Calculated properties

YbHg2, (11-20)-oriented slab, approximately 10 Å thick, with Mg on the outermost Hg sites by TASK (remark: doubtful) -> DOS near EF (about ±0.2 eV) 0.647 states/eV per atom